1. Cs2SrP2O7 (C2/c, #15): r²SCAN electronic contribution to the dielectric constant 2.63, ionic dielectric constant 5.07, refractive index (RI) 1.62, refractive index anisotropy (Δn) 0.031, reflectivity below the band gap 0.056, α_el 17.5 Å³ per formula unit
2. La2O2(O2) (C2/m): HSE electronic contribution to the dielectric constant 3.88, refractive index (RI) 1.97, refractive index anisotropy (Δn) 0.103, reflectivity below the band gap 0.107, α_el 10.7 Å³ per formula unit
3. Ca(NH3)2(BH4)2 (Pbcn, #60): r²SCAN and r²SCAN+rVV10 electronic contribution to the dielectric constant 2.54, ionic dielectric constant 2.28, refractive index (RI) 1.59, refractive index anisotropy (Δn) 0.019, reflectivity below the band gap 0.053, α_el 12.6 Å³ per formula unit
4. Mg4B6O12S (I-43m, #217): r²SCAN electronic contribution to the dielectric constant 2.84, ionic dielectric constant 4.86, refractive index (RI) 1.69, refractive index anisotropy (Δn) 0.000, reflectivity below the band gap 0.065, α_el 20.6 Å³ per formula unit
5. CaSc2HfO6 (R3, #146): r²SCAN electronic contribution to the dielectric constant 4.09, ionic dielectric constant 12.6, refractive index (RI) 2.02, refractive index anisotropy (Δn) 0.063, reflectivity below the band gap 0.115, α_el 15.1 Å³ per formula unit
6. CdAs2O6 (P-31m): HSE electronic contribution to the dielectric constant 3.59, refractive index (RI) 1.90, refractive index anisotropy (Δn) 0.136, reflectivity below the band gap 0.096, α_el 11.0 Å³ per formula unit
7. Ag2MgP2S6 (C2/c, #15): r²SCAN electronic contribution to the dielectric constant 5.54, ionic dielectric constant 3.05, refractive index (RI) 2.35, refractive index anisotropy (Δn) 0.458, reflectivity below the band gap 0.163, α_el 34.1 Å³ per formula unit
8. SmMg2H7 (P41212, #92): r²SCAN electronic contribution to the dielectric constant 5.77, ionic dielectric constant 15.1, refractive index (RI) 2.40, refractive index anisotropy (Δn) 0.033, reflectivity below the band gap 0.170, α_el 13.2 Å³ per formula unit
9. Nd2Co(SO4)2(TeO3)2 (P-1, #2): r²SCAN+U and HSE06 electronic contribution to the dielectric constant 3.14, ionic dielectric constant 4.94, refractive index (RI) 1.77, refractive index anisotropy (Δn) 0.106, reflectivity below the band gap 0.078, α_el 30.3 Å³ per formula unit
10. PdCrSnO6 (P42nm): HSE electronic contribution to the dielectric constant 7.37, refractive index (RI) 2.72, refractive index anisotropy (Δn) 0.126, reflectivity below the band gap 0.213, α_el 15.6 Å³ per formula unit
11. ZnCrTi(PO4)3 (R3c, #161): r²SCAN+U and HSE06 electronic contribution to the dielectric constant 3.24, ionic dielectric constant 7.39, refractive index (RI) 1.80, refractive index anisotropy (Δn) 0.019, reflectivity below the band gap 0.082, α_el 21.9 Å³ per formula unit
12. BaSn(AsO4)2 (C2/m): HSE electronic contribution to the dielectric constant 2.94, refractive index (RI) 1.72, refractive index anisotropy (Δn) 0.032, reflectivity below the band gap 0.069, α_el 17.1 Å³ per formula unit
13. MgHgSe2 (Cm): HSE electronic contribution to the dielectric constant 6.22, refractive index (RI) 2.49, refractive index anisotropy (Δn) 0.076, reflectivity below the band gap 0.183, α_el 16.6 Å³ per formula unit
14. CuZn2GaTe4 (I-42m, #121): r²SCAN and r²SCAN+rVV10 electronic contribution to the dielectric constant 9.40, ionic dielectric constant 2.13, refractive index (RI) 3.07, refractive index anisotropy (Δn) 0.027, reflectivity below the band gap 0.258, α_el 38.7 Å³ per formula unit
15. BaGa2GeS6 (P1, #1): HSE electronic contribution to the dielectric constant 5.10, refractive index (RI) 2.26, refractive index anisotropy (Δn) 0.065, reflectivity below the band gap 0.149, α_el 32.6 Å³ per formula unit
16. Cu2MgO4 (I41/a, #88): r²SCAN electronic contribution to the dielectric constant 9.08, ionic dielectric constant 6.46, refractive index (RI) 3.01, refractive index anisotropy (Δn) 0.705, reflectivity below the band gap 0.252, α_el 11.7 Å³ per formula unit